DFT results

Within r²SCAN+rVV10, SiMe3Cl adsorbed on hydroxylated tetragonal SrTiO3(001), SrO-ended, with 3.3 OH that bridge two Sr and 3.3 lattice OH per nm² (not dissociated, surface concentration 0.83E14 cm-2) (remark: the real surface's reconstruction is left out; the surface is metastable, as it has a lower form; at best metastable, as a reacted form is lower in r2SCAN+rVV10) is found to have a shortest bond from adsorbate Cl to surface Sr of 3.32 Å, a largest change in Si-Cl bond length on adsorption of 0.021 Å and a largest change in Si-C bond length on adsorption of -0.010 Å.
cyclo[CCHCHCHCH]* → CHCHCHCCH* on the Co/Si-terminated (110) surface of CoSi₂ was studied in rev-vdW-DF2 (remark: this method missed its lab check; the saddle is mainly another motion than the bond's breaking), where its activation barrier from the adsorbed reactant equals 1.17 eV.
Within harmonic transition-state theory on RPBE//rev-vdW-DF2, the reaction Ir(MeCp)(chd)* → Ir(chd)* + (MeCp)* on Ir(211) precovered with 1.6 (MeCp) per nm² (1.82 nm² cell, chd: 1,3-cyclohexadiene) (remark: an adsorbate's ring lies on the surface, and has nearly left its metal; may be too fast, as any rise to the separated fragments isn't counted; the reactant is unbound in this method, so this means little) is found to have a log10 of the forward rate constant in s⁻¹ (200 °C) of 13.0, a log10 of the forward rate constant in s⁻¹ (300 °C) of 13.1 and a log10 of the forward rate constant in s⁻¹ (400 °C) of 13.1.
An O atom (bonded to 4 Zn; 3.14 Å from the defect) at an O vacancy with one H 3.9 Å away (charge -1; as H on metal; the missing O was bonded to 1 In and 3 Zn; the metals nearest to the vacant site are In at 1.7 Å, Zn at 1.8 Å, In at 2.4 Å, In at 2.5 Å and Zn at 3.2 Å) in amorphous InZnO_x (In/Zn = 1/2) was studied in HSE06 on r²SCAN geometries (remark: such values missed their lab check; a learned potential made the glass; it may ionize in a larger cell; metals trap two of the electrons, and in HSE06 such forms are almost never as stable as charge +1; includes a lasting rearrangement of the glass), where its quadrupole coupling C_Q of ¹⁷O equals -1.61 MHz.
Titanium diffusion by exchange with a vacancy in Au in No. 225 (substitutional on the Au site, paired with V_Au) was studied in DFT (r2SCAN), where its Bader charge of Ti (at the transition state) equals 1.53 e, its magnetic moment of Ti (at the transition state) equals 1.23 μB, its relaxation volume (at the transition state) equals -4.2 Å³ and its shortest Ti-Au distance (at the transition state) equals 2.65 Å.
Cl diffusion along the Σ27 (115)[1-10] symmetric tilt grain boundary in fcc Cu was studied in DFT (r2SCAN) (remark: this method missed its lab check), where its activation energy including any defect formation (along [1-10]) equals 0.98 eV, its activation energy including any defect formation (along [55-2]) equals 1.30 eV, its activation energy in the easiest direction minus the bulk's equals -0.46 eV and its activation energy in the easiest direction minus the bulk's, plus the segregation energy equals -0.98 eV.
Within RPBE on r²SCAN geometries, germanium diffusion by exchange with a vacancy in IrO₂ in No. 136 (substitutional on the Ir site, paired with V_Ir) (remark: the same calculation in r2SCAN missed its lab check) is found to have an activation energy of diffusion at a fixed vacancy concentration of 4.09 eV.
The reaction O-H* + O-TaCl4* → (O)2TaCl3* + HCl (later ligand exchange; following O-H* + TaCl5 → O-TaCl4* + HCl; the grafted Ta is bonded to one O of the surface; one surface proton has also moved) on amorphous Ta₂O₅ surface with an OH density of 4.7 nm⁻² (1.27 nm² supercell) was studied in r²SCAN+rVV10 (remark: one patch of a glass that a learned potential made), where its Bader charge of the reacting O atom at the transition state equals -1.22 e, its Bader charge of the reacting H atom at the transition state equals 0.50 e, its Bader charge of the reacting Ta atom at the transition state equals 2.78 e and its Bader charge of the reacting Cl atom at the transition state equals -0.54 e.
Within hybrid DFT (HSE06), hydrogen at an interstitial site adjacent to aluminum replacing zirconium in HfZrO₄ in No. 7 (M_tot = 1 μ_B at q = +1, M_tot = 0 μ_B at q = 0) (remark: the same atoms are lower as another defect; from an extrapolated curve; such values missed their lab check) is found to have a relaxation energy (charge +1, from the geometry of charge 0) of 1.32 eV and a Huang Rhys factor (charge +1, from the geometry of charge 0) of 42.
Hydrogen trapped by the silicon vacancy in CoSi in No. 198 was studied in RPBE on rescaled r²SCAN geometries (remark: not checked against measurements), where its log10 of the vacancies per host atom needed to trap half of the H (100 °C) equals -17.4, its log10 of the vacancies per host atom needed to trap half of the H (400 °C) equals -9.8 and its log10 of the vacancies per host atom needed to trap half of the H (800 °C) equals -6.3.
Within PBE0-D3(BJ)//ωB97X-D3(BJ), the gas-phase proton-transfer reaction ReF₆ + H₂O₂ → Re(OOH)F₅ + HF (remark: the same calculation in ωB97M-V missed its lab check on transition metals' reaction enthalpies; strong spin-orbit coupling is left out) is found to have a reaction enthalpy at 298 K of -29.2 kJ/mol.
Within DFT-PBEsol, diffusion of the pair of substitutional Ru and a vacancy on Ti sites along the (011) twin boundary in C54 TiSi2 (cell setting with a < b < c) (remark: not checked against measurements) is found to have a migration barrier (along [01-1]) of 4.21 eV.
A surface Ga atom (bonded to 3 N, and to Cl of the adsorbate; level with the adsorbate-free surface's top heavy atom; one of 2 alike) beside intact adsorbed AlCl3 on bare GaN(10-10) (coverage 1.01 per nm²) was studied in PBEsol ΔSCF on r²SCAN+rVV10 geometries (remark: its lab check passed, but had no case like this; its calibration, in a metal, may not carry over; at best metastable, as a reacted form is lower), where its core-level Ga 2p3/2 binding energy (from the vacuum level of the adsorbate-free surface, calibrated to one measured line) equals 1121.78 eV.
Zirconium replacing silicon adjacent to carbon replacing oxygen in alpha-quartz SiO₂ in No. 154 (q = +1, S = 1/2, approximately C1 symmetry) was studied in hybrid DFT (HSE06) (remark: a lower, rearranged state exists), where its net spin on all the C atoms equals 0.63 electrons, its net spin on all the O atoms equals 0.25 electrons, its net spin on all the Si atoms equals 0.05 electrons and its net spin on all the Zr atoms equals 0.07 electrons.
An O atom (bonded to 2 Ga and 2 Zn; 2.74 Å from the defect) at an O vacancy holding one H (charge +1; as H on metal; the missing O was bonded to 2 Ga and 1 Zn; nearest metals Ga at 1.6 Å, Zn at 2.6 Å, Ga at 2.7 Å, Ga at 2.9 Å and Ga at 3.1 Å) in amorphous InGaZnO_x (In/Ga/Zn molar ratio 1/2/1) was studied in HSE06 on r²SCAN geometries (remark: such values missed their lab check; a learned potential made the glass), where its quadrupole coupling C_Q of ¹⁷O equals 1.70 MHz.
Within r²SCAN ΔSCF on HSE06 geometries, an O atom (bonded to 1 H at 1.04 Å and 2 Ga at 1.84 to 1.98 Å; bonded to the added H; 4.6 Å into the amorphous InGaZnO4 from the interface) at a Ga vacancy with added 3 H (charge 0; 3.0 Å into the amorphous InGaZnO4 from the interface) in a stack of a-SiO₂ on a-InGaZnO₄ (remark: atoms' shifts narrowly missed their lab check; one small model of the interface; includes a wider rearrangement of the stack; an unsure alignment; atoms move off their sites) is found to have a core-level O 1s binding-energy shift (relative to the same atom without the defect) of 0.11 eV.
An O atom (bonded to 3 In and 1 Ga at 1.86 to 2.32 Å) in amorphous In-Ga oxide (In:Ga = 2:1) (defect-free, quenched sample 7) was studied in DFT (r2SCAN) (remark: such values missed their lab check; a learned potential made the glass), where its quadrupole coupling C_Q of ¹⁷O equals 3.15 MHz and its field-gradient asymmetry η equals 0.33.
Within r²SCAN+rVV10, polar o-Hf₀.₅Zr₀.₅O₂ with 6.25% of the cations replaced by Sr and 3.12% of the O sites left vacant as compensation ((001)-oriented film at +2% biaxial strain, single Hf₁₅Zr₁₅Sr₂O₆₂ special quasirandom structure) is found to have an effective coordination number of Sr of 6.3, a mean bond length of Sr of 2.472 Å, an effective coordination number of Hf of 6.5, a mean bond length of Hf of 2.136 Å, an effective coordination number of Zr of 6.3 and a mean bond length of Zr of 2.146 Å.
Within HISS, magnesium replacing scandium in C-type Sc₂O₃ (Sc site in a shell of 6 O, mean radius 2.12 Å, charge states 0 and -1 with net moments of 1 μB and 0 μB respectively, the 0 state being metastable) (remark: the same atoms are lower as another defect; from an extrapolated curve; such barriers missed their lab check, and real ones can be far lower) is found to have a classical capture barrier from the configuration-coordinate curves (hole capture at charge -1) of 0.02 eV and a Marcus capture barrier (hole capture at charge -1) of 0.03 eV.
Within RPBE ΔSCF on r²SCAN+rVV10 geometries, a C atom (bonded to H and 2 C, and to Co of the surface; one of 2 alike) of intact adsorbed RuCp2 on bare Co(0001) (coverage 1.19 per nm²) (remark: its lab check passed, but had no case like this; partly dissociated, with a bond stretched by over 18%; at best metastable, as a reacted form is lower) is found to have a core-level C 1s binding energy (from the Fermi level, calibrated to one measured line) of 283.87 eV.
The etch step (*Si)3CH + NF2(g) → (*Si)3C• + NHF2(g) (NF2• taking H) on (000-1)-oriented 4H-SiC in which every outermost carbon atom carries one hydrogen atom (cell area 0.98 nm²) was studied in r²SCAN+rVV10 (remark: this method missed its lab check on barriers; on the hexagonally stacked one of this polytype's two terraces; semilocal DFT tends to lower or remove radicals' barriers; the product is barely a minimum), where its reverse barrier (from the adsorbed products) equals 0.01 eV.
Within hybrid DFT (HSE06), lanthanum replacing hafnium in o-HfO₂ in No. 29 (q = 0, S = 1/2, approximately C1 symmetry) (remark: a lower, rearranged state exists; the electron may be partly the host's own) is found to have a net spin on all the Hf atoms of -0.02 electrons, a net spin on all the La atoms of 0.03 electrons and a net spin on all the O atoms of 0.99 electrons.
An H atom (of a hydroxyl; nearest O at 0.979 and 1.99 Å; its O has Ga at 1.89 Å (which has 4 O), Ga at 2.14 Å (5 O)) at interstitial H (charge +1; as a hydroxyl; nearest metals Ga at 2.3 Å, Ga at 2.6 Å, Ga at 2.7 Å, Ga at 3.1 Å and Ga at 3.3 Å) in amorphous GaZnO_x (Ga/Zn = 2/1) was studied in DFT (r2SCAN) (remark: such values missed their lab check, which had only other elements; a learned potential made the glass; includes a lasting rearrangement of the glass), where its quadrupole coupling C_Q of ²H equals 0.256 MHz and its field-gradient asymmetry η equals 0.09.
Within DFT (r2SCAN), a Zn atom (with a share of the trapped electrons; neighbours O at 1.92 and 1.95 Å; nearest metal Zn at 2.48 Å; 1.55 Å from the defect) at an O vacancy (charge 0; the missing O was bonded to 4 Zn; nearest metals Zn at 1.5 Å, Zn at 1.5 Å, Zn at 1.9 Å, Zn at 2.4 Å and Zn at 3.4 Å) in amorphous GaZnO_x (Ga/Zn = 1/5) (remark: a learned potential made the glass) is found to have a gain of s electrons in the atom's sphere (relative to the same atom without the defect) of 0.05.
Within r²SCAN-D4//ωB97X-D3(BJ), the gas-phase insertion Ni(tmeda)Cl2 + SiCl2 → Ni(SiCl3)(tmeda)Cl (tmeda: tetramethylethylenediamine) (remark: the same calculation in ωB97M-V missed its lab check on transition metals' reaction enthalpies; a ground state's spin is unsure) is found to have a reaction enthalpy at 298 K of -163.3 kJ/mol.
Within transition-state theory on r²SCAN+rVV10, a single In adatom at a densely packed step edge of Al(100) (remark: this method missed its lab check on barriers; the prefactor is assumed, and may be tenfold off) is found to have a rate per path of descending the step by exchange (25 °C) of 0.14 s⁻¹, a rate per path of descending the step by exchange (100 °C) of 61 s⁻¹, a rate per path of descending the step by exchange (250 °C) of 61000 s⁻¹ and a rate per path of descending the step by exchange (400 °C) of 2.8e+06 s⁻¹.
Beryllium replacing aluminum in alpha-Al₂O₃ in No. 167 (M_tot = 2 μ_B at q = +1, M_tot = 1 μ_B at q = 0) was studied in DD-r²SCAN, where its transition level above valence band (+1/0) equals 1.90 eV and its transition level below conduction band (+1/0) equals 8.25 eV.
One H2O molecule in amorphous phase of GeSe (at one supercell's bottleneck, with a closest H–Se contact of 2.33 Å and its centre 2.62 Å from the nearest atom of the empty host) was studied in rev-vdW-DF2 on r²SCAN+rVV10 geometries (remark: not checked against measurements; a learned potential made the glass), where its barrier to permeation (highest point of the easiest path through the glass, relative to the free gas) equals 0.09 eV and its barrier to diffusion (highest point of the easiest path through the glass, relative to the lowest site) equals 0.69 eV.
Within DFT (r2SCAN), cobalt at an interstitial site in InAl₃As₄ in No. 215 (ordered phase of the alloy) is found to have a distance from the Co atom to its nearest neighbour, As (charge +2) of 2.44 Å, a distance from the Co atom to its nearest neighbour, Al (charge +1) of 2.54 Å and a distance from the Co atom to its nearest neighbour, As (charge 0) of 2.35 Å.
An F atom (no bond to the surface; accepting 2 H bonds from N) of reacted ClF3 (split into ClF2 (with no bond to the surface) and F (on H)) on AlN(0001) with 75% NH₂ and 25% NH₃ on the top-layer Al sites (areal coverage of 1.00 per square nanometer) was studied in r²SCAN ΔSCF on r²SCAN+rVV10 geometries (remark: not checked against measurements; the slab has an unscreened polarization field; other products may be lower), where its core-level F 1s binding-energy shift (relative to F bonded to Cl in gaseous ClF3, a mean over 3 such atoms) equals -6.35 eV, its initial-state part of the F 1s shift (relative to F bonded to Cl in gaseous ClF3, a mean over 3 such atoms) equals -4.74 eV and its final-state (screening) part of the F 1s shift (relative to F bonded to Cl in gaseous ClF3, a mean over 3 such atoms) equals -1.61 eV.
the gas-phase proton-transfer reaction TaH₂Br₃ + H₂ → TaH₃Br₂ + HBr was studied in PW6B95-D3(BJ)//ωB97X-D3(BJ) (remark: the same calculation in ωB97M-V missed its lab check on activation energies; the saddle lies below the separated products), where its activation enthalpy at 298 K (from separated reactants, singlet path) equals 138.8 kJ/mol.
A neutral Te atom on Si's site in clean Si(001)-2×1, strained by +3.0% in its plane (2.51 nm² cell) was studied in RPBE//r²SCAN+rVV10 (remark: r2SCAN+rVV10 missed its lab check; includes a rearrangement of the surface), where its segregation energy from the ninth atomic layer to the top atomic layer (negative if favourable) equals -2.92 eV, its segregation energy from the ninth atomic layer to the second atomic layer (negative if favourable) equals -1.23 eV and its segregation energy from the ninth atomic layer to the fourth atomic layer (under a dimer row) (negative if favourable) equals -1.52 eV.